First-principles data

DFT (PBE) run on Tc2Al [I4/mmm, no. 139], -1.5% strain applied along the [001] axis finished: N(E) within ~0.2 eV of EF = 0.546 states/eV per atom, avg. Fermi velocity vF = 4.371 10⁵ m/s
DFT (PBEsol) run on Sn2SeTe [Cm], -1.5% uniaxial strain along [001] finished: cell volume per atom = 28.5 Å3/atom